Calculated properties

ZrO2 (Pca2₁) doped with Si at 6.25% of the cation sublattice, Zr30Si2O64 SQS supercell, one configuration, matched to the polar phase's (001) plane at +2% biaxial strain, own lowest-energy orientation by DFT (LDA) (remark: not checked against measurements; the best-oriented polar phase is strongly distorted) => relative energy ΔE (vs. monoclinic film) 57.3 meV per formula unit
gas-phase reaction HfCpCl3 + Si(OH)2(OSiH3)2 → Hf(OSi(OH)(OSiH3)2)CpCl2 + HCl, second reactant: a molecular model of a geminal silanol; surface modeled: silica by r²SCAN-D4//ωB97X-D3(BJ) (remark: not checked against measurements; the saddle lies below the separated products) => ΔH‡ (298 K, singlet path, vs. separated reactants) -10.6 kJ/mol
gold (space group Fm-3m, no. 225), V_{Au}-Cu_{Au}, lowest-energy structure on the migration pathway by DFT-r2SCAN (remark: a rival form or path lies close; the same calculation in PBEsol missed its lab check) => minimum principal component of the elastic dipole tensor (positive = expansive) -12.6 eV, P_2, elastic dipole tensor eigenvalue with P_1 ≤ P_2 ≤ P_3 (positive for expansion) -12.5 eV, elastic dipole tensor, max. principal value (> 0 for expansion) -12.5 eV
RhSi deposition by thermal ALD on (011)-oriented, silicon-terminated RhSi (isostructural with MnP, b < a < c) exposed to Rh(CH2CHCH2)3 and then Si3H8 in each cycle, doses: 10 Pa for 2 s then 100 Pa for 10 s, with 5 s purges by a mean-field microkinetic model on RPBE//rev-vdW-DF2 (worse than guessing on published processes) (remark: this model missed its lab check; growth from the precursor alone may be false; the precursor already loosens a ligand as it lands; the model has no sink for the precursor's carbon, so any that stays limits growth; self-limited growth) => net Rh gain per ALD cycle at a substrate temperature of 300 °C 0.23 atoms/nm², net Si gain per ALD cycle at a substrate temperature of 300 °C 0.23 atoms/nm²
fourth intermediate in the aqueous cleavage of the Sn-O bond of Sn(CH3)(OH)2-OSn(OH)2CH3 (a cluster model of a tin-oxo resist) by two HF, 3 further explicit waters, etchant at 1 mol/L, its parts already together, a path on which the metal first binds the new group; at this point: with the bond whole and a new group other than water on the metal by B3LYP-D4/C-PCM => Sn-O bond distance (bond to the leaving group) 2.076 Å
amorphous Ta2O5 with 4.7 OH per nm², reaction O-H* + Ru(C6H6)(chd) → O-Ru(C6H6)(chd·H)* (Ru(C6H6)(chd) = (benzene)(1,3-cyclohexadiene)ruthenium), 1.27 nm² cell, gas at 10 Pa by transition-state theory on r²SCAN+rVV10 (remark: this method missed its lab check on sticking probabilities; a lower path may exist; one patch of a glass that a learned potential made; the path runs on past a lower product; the slab has a lower form) => base-10 logarithm of the reverse rate coefficient in s⁻¹ at 250 °C 12.7
amorphous In-Ga oxide (In:Ga = 3:1), In atom (bonded to 6 O; 3.92 Å from the defect) at interstitial H (charge +1; as a hydroxyl; nearest metals In at 2.6 Å, In at 2.7 Å, In at 2.8 Å, Ga at 2.9 Å and In at 3.5 Å) by DFT-r2SCAN (remark: not checked against measurements; a learned potential made the glass; without the cell's charged background, about 0.2 eV higher per unit of positive charge; with the core hole its sign may differ) => initial-state In 1s core-level shift (CLS) from the mean In binding energy in the defect-free film -0.06 eV, initial-state ΔBE(In 1s) vs. the same atom without the defect 0.09 eV
CHCHCCH2O adsorbed on Ru(10-15) by rev-vdW-DF2 => shortest C-Ru distance (adsorbate C, surface Ru) 2.08 Å, shortest O-Ru distance (adsorbate O, surface Ru) 2.05 Å, d_max(C-H) within the adsorbate 1.12 Å, longest intra-adsorbate C-C bond length 1.51 Å, length of the C–O bond in the adsorbed state 1.43 Å